- gas-phase reaction Si(CH2Ph)Cl3 → SiCl3 + CH2Ph: ωB97M(2)//PBE0-D3(BJ) bond dissociation enthalpy at 298 K 348.0 kJ/mol
- single O adatom on a freestanding 1T-PtS₂ monolayer: DFT-HSE06 (remark: not checked against measurements) binding energy of the free neutral atom to the sheet (positive if bound) 3.45 eV
- CH3I adsorbed on Si-terminated NiSi2(111): detailed balance with unit sticking on rev-vdW-DF2 (remark: this method missed its lab check on binding energies) log10 of the desorption rate constant in s⁻¹ (200 °C) 11.4, log10 of the desorption rate constant in s⁻¹ (300 °C) 11.9, log10 of the desorption rate constant in s⁻¹ (400 °C) 12.2
- a 4-atom Rh cluster on bare β-Mo2N(001), lowest heaped or upright form: DFT-PBEsol shortest Rh-Rh distance within the cluster 2.46 Å, shortest distance to a surface N atom 1.95 Å, net Bader charge on the cluster -1.26 e, net Hirshfeld spin moment on the cluster 0.0 μB, adhesion energy against the free cluster frozen in this shape (positive if bound) 11.92 eV
- gaseous IrOCl2, name: dichlorooxoiridium: ωB97M-V without VV10//ωB97X-D3(BJ) dipole moment 0.25 D
- amorphous indium gallium zinc oxide with an atomic ratio of In:Ga:Zn = 5:1:6, O atom (bonded to 1 In, 1 Ga and 2 Zn; 3.58 Å from the defect) at an O vacancy holding one H (charge +1; as H on metal; the missing O was bonded to 2 In and 2 Zn; nearest metals Zn at 1.9 Å, In at 2.0 Å, In at 2.2 Å, Zn at 2.4 Å and Zn at 3.0 Å): LAK on r2SCAN geometries (remark: such values missed their lab check; a learned potential made the glass) quadrupole coupling C_Q of ¹⁷O -2.14 MHz
- Mo (110), bare, reaction [C4H9S]* + MoCp2H2 → H* + [C4H9S]MoH(C5H5)2* (MoCp2H2 = bis(cyclopentadienyl)dihydridomolybdenum) at a full inhibitor layer of butanethiol (bound by BuSH → C4H9S* + ½ H2; 5.9 per nm²), less one molecule per cell,, surface cell area 1.54 nm², p = 10 Pa: transition-state theory on rev-vdW-DF2//r2SCAN+rVV10 (remark: not checked against measurements; from a constrained structure, not a true saddle; the product can fall back, so it assumes a further step that takes 1 s; the top may be a constrained point on the way into the layer; with estimated vibrations) log10 of the net rate per site in s⁻¹, ignoring competing reactions (150 °C) -11.5, log10 of the net rate per site in s⁻¹, ignoring competing reactions (250 °C) -12.1, log10 of the net rate per site in s⁻¹, ignoring competing reactions (350 °C) -12.4
- amorphous In-Ga-Zn oxide (In:Ga:Zn = 2:2:1), O atom (bonded to 2 In, 1 Ga and 1 Zn at 1.91 to 2.30 Å), defect-free, quenched sample 2: DFT-r2SCAN (remark: such values missed their lab check; a learned potential made the glass) quadrupole coupling C_Q of ¹⁷O -4.36 MHz, field-gradient asymmetry η 0.51
- AlN(10-10), with one NH2 on each top Al and one H on each top N, band of the symmetric N-H stretch of weakly hydrogen-bonded NH2 bonded to Al (2 modes per cell) at the reacting site before the step N-H* + SiMe3(NMe2) → N-SiMe3* + HNMe2, 0.9 nm² cell: r2SCAN+rVV10 mean length of the stretching bonds 1.015 Å, Cartesian force constant between the bond's two atoms (along the bond) 40.4 eV/Å², hydrogen-bond length from H to N 2.23 Å
- Mo_2 adsorbed on Si₀.₅Ge₀.₅(100)-(2×1) with two H atoms per surface dimer, one at each end, lowest-energy isomer located, incl. any surface reaction: HSE06+D3(BJ)//r2SCAN+rVV10 (remark: the same calculation in r2SCAN+rVV10 missed its lab check; an atom lies within the surface; includes the cost of raising sunken adatoms to the surface; it reacts with the surface, and a lower structure may well be missing; the program warned about an electronic state) binding energy per atom against isolated adatoms (positive if bound) 1.10 eV
- OH-covered Cu₂O(100) (5.6 bridging OH per nm²), a model for native Cu oxide, reaction [C2H5O]* + Hf(NMe2)4 → NMe2* + [C2H5O]Hf(NMe2)3 (Hf(NMe2)4 = tetrakis(dimethylamido)hafnium) at a full inhibitor layer of ethanol (bound by EtOH + OH* → C2H5O* + H2O; 5.6 per nm²), surface cell area 1.43 nm², p = 10 Pa: transition-state theory on HSE06-D3(BJ)//r2SCAN+rVV10 (remark: not checked against measurements; a higher saddle may lie on the way; from a constrained structure, not a true saddle; in the adsorbed product the ligand only bridges to the surface; with estimated vibrations) log10 of the net rate per site in s⁻¹, ignoring competing reactions (150 °C) -27.8, log10 of the net rate per site in s⁻¹, ignoring competing reactions (250 °C) -23.5, log10 of the net rate per site in s⁻¹, ignoring competing reactions (350 °C) -20.6
- decomposition of surface-bound COOH to surface-bound CO₂ and H on Ru(0001) with 11.8 coadsorbed O atoms per nm², surface cell area 1.02 nm²: r2SCAN+rVV10//rev-vdW-DF2 (remark: not checked against measurements) reaction energy (each species adsorbed separately) -0.06 eV
- α-cristobalite SiO2(101) with 4.9 single silanols per nm², band of the O-H stretch of hydrogen-bonded OH bonded to Hf and Si (one mode per cell) at the reacting site before the step O-HfCl3* + H2S → O-HfCl2(SH)* + HCl (earlier: HfCl4 binds at O-H and loses Cl as HCl), 1.6 nm² cell: DFT-PBEsol (remark: not checked against measurements) infrared intensity (per cell, field normal to the surface) 4.0 km/mol
- amorphous InGaZnO4, O atom (bonded to 3 In and 1 Ga; 3.85 Å from the defect) at an O vacancy (charge +2; the missing O was bonded to 1 In and 3 Zn; nearest metals Zn at 2.0 Å, Zn at 2.1 Å, In at 2.3 Å, Zn at 2.6 Å and In at 3.2 Å): DFT-r2SCAN (remark: not checked against measurements; a learned potential made the glass; without the cell's charged background, about 0.2 eV higher per unit of positive charge; with the core hole its sign may differ) initial-state O 1s binding-energy shift (relative to its element's mean in the defect-free film) -0.17 eV, initial-state O 1s binding-energy shift (relative to the same atom without the defect) -0.03 eV
- reaction HCl* → Cl* + H* on Al/Sc-terminated Al3Sc(111) precovered with 8.6 Cl per nm², surface cell area 1.16 nm²: optB88-vdW//rev-vdW-DF2 (remark: the same calculation in rev-vdW-DF2 missed its lab check on clean surfaces' barriers) activation barrier from the adsorbed reactant 0.35 eV, reverse activation barrier from the separately adsorbed products 1.75 eV, energy of the transition state relative to the gas-phase reactant 0.14 eV
- product-side complex on the gas-phase ligand-exchange pathway from ZrCl₄ + AlI₃ to ZrCl₃I + AlClI₂, multiplicity: singlet: PW6B95-D3(BJ)//ωB97X-D3(BJ) (remark: not checked against measurements) enthalpy at 298 K relative to the separated reactants -101.5 kJ/mol